First-principles data

| formula | system | method | mean distance to the nearest neighbour [Å] | height between the outermost atoms [Å] | shortest distance from Sn to its first shell of neighbours [Å] | longest distance from Sn to its first shell of neighbours [Å] |
|---|---|---|---|---|---|---|
| NbSnSe4 | sheet, +1% biaxial strain in its plane | DFT (r2SCAN) | 2.635 | 3.069 | 2.734 | 2.788 |